DFT results

| compound | space group | theory | remark | result |
|---|---|---|---|---|
| Li3Fr2At5 | C2/m | r2SCAN+rVV10 | - | field gradient Vzz (Fr) -7.87 ×10²¹ V/m²; field gradient's asymmetry (Fr) 0.92 |
| SnLaF5 | C2/c | r2SCAN shifted to the HSE06 gap | - | onset of direct absorption at 1 per μm 5.20 eV; theoretical onset above band gap 0.07 eV; onset of direct absorption at 10 per μm 5.32 eV; direct absorption at 589 nm 0.00 per μm; efficiency of an ideal solar cell 0.5 μm thick by direct absorption 0.0 % |
| Al2AuZr2 | C2/m | DFT (r2SCAN) | - | states at the Fermi level 0.42 per eV per atom |
| UCr2Na3Se6 | C2/m | DFT (r2SCAN) | - | electrons per atom (filled shells, Cr 3d) 4.7; band centre from the Fermi level (filled shells, Cr 3d) -2.97 eV; electrons per atom (filled shells, U 6d) 2.3; electrons per atom (filled shells, U 5f) 3.1; band centre from the Fermi level (filled shells, U 5f) -0.93 eV; electrons per atom (filled shells, Se 4p) 4.8 |
| LaCeCuS4 | P21/m | DFT (r2SCAN) | - | mean Bader charge (La) 1.93 e; mean Bader charge (Ce) 1.89 e; mean Bader charge (Cu) 0.49 e; mean Bader charge (S) -1.08 e |
| C4H16B5NO11 | P1 | r2SCAN+rVV10 | - | electrons per atom (filled shells, O 2p) 4.9; band centre from the valence band top (filled shells, O 2p) -3.31 eV; electrons per atom (filled shells, N 2p) 4.0; band centre from the valence band top (filled shells, N 2p) -6.46 eV |
| TaLu3O7 | C222_1 | DFT (r2SCAN) | - | hole mass (along a) 1.2 m_e; hole mass (along b) 2.5 m_e; hole mass (along c) 3.2 m_e |
| h-MnYbO3 | - | r2SCAN+U shifted to the HSE06 gap | - | refractive index at long wavelengths 2.11; electronic permittivity 4.45; refractive index at 589 nm 2.21; birefringence at long wavelengths 0.105; birefringence at 589 nm 0.094; onset of direct absorption at 1 per μm 2.65 eV |
| Cu2YSr | P4/mmm | DFT (r2SCAN) | - | interband ε2 (0.5 eV) 42; interband ε2 (0.75 eV) 42; interband ε2 (1 eV) 17; interband ε2 (1.25 eV) 10; interband ε2 (1.5 eV) 8.1; interband ε2 (2 eV) 7.6 |
| Au2Pd5La4 | P2/m | DFT (r2SCAN) | - | interband ε2 (3 eV) 13; interband ε2 (5 eV) 8.5 |
| La2Ag4ZnAl3 | P-4m2 | DFT (r2SCAN) | - | reflectance (450 nm) 55 %; reflectance (550 nm) 57 %; reflectance (633 nm) 58 %; reflectance (650 nm) 57 % |
| C17H16N4O2 | P-1 | DFT (r2SCAN) | - | r2SCAN gap without the coupling 4.14 eV |
| Pa2CrNa2Se6 | P-1 | r2SCAN+rVV10 | - | formation energy -1.4 eV per atom |
| SrYNiTe3 | C2/m | r2SCAN+rVV10 | - | states at Fermi level with spin-orbit coupling 0.28 per eV per atom |
| CoPbCsCl5 | C2/c | r2SCAN+U+rVV10 | - | field gradient Vzz (Co) -1.76 ×10²¹ V/m²; field gradient's asymmetry (Co) 0.61; quadrupole coupling size (Co) 17.9 MHz; highest NQR line (Co) 3.69 MHz |
| Pt2La6AsSe3 | C2/m | r2SCAN+rVV10 | - | nearest neighbours (La–Pt) 2.95 Å; nearest neighbours (La–As) 3.03 Å; nearest neighbours (La–Se) 3.06 Å |
| NpY2O6 | Immm | DFT (r2SCAN) | - | electron mass (along b) 3.5 m_e; electron mass (along a) 5.0 m_e; electron mass (along c) 10 m_e |
| Cu3IrCa2 | R-3m | DFT (r2SCAN) | metallic, and in good metals electrons carry most of the heat | bulk over shear modulus 2.40; longitudinal sound speed 4.50 km/s; transverse sound speed 2.33 km/s; mean sound speed 2.61 km/s; Debye temperature 303 K; minimum lattice thermal conductivity 0.78 W/(m K) |
| SnRh2Ba2 | C2/c | DFT (r2SCAN) | - | reflectance (450 nm) 46 %; reflectance (550 nm) 50 %; reflectance (633 nm) 53 %; reflectance (650 nm) 53 % |
| Au2AgTi | P4/mmm | DFT (r2SCAN) | - | width of hyperbolic range 0.00 eV; mean interband ε2 from 800 to 2500 nm 36 |
| Cu2Pd5Ti5 | C2/m | DFT (r2SCAN) | - | formation energy -0.4 eV per atom |
| Mg6MnRh5 | Cmmm | DFT (r2SCAN) | - | formation energy -0.4 eV per atom |
| Ga6FeLa | P4/mmm | r2SCAN + SOC | - | magnetic anisotropy constant -0.43 MJ/m³; magnetic anisotropy energy -0.40 meV per magnetic atom |
| AgInI4 | I-4 | r2SCAN+rVV10 | - | hole mass (in the ab plane) 1.3 m_e; hole mass (along c) 1.4 m_e |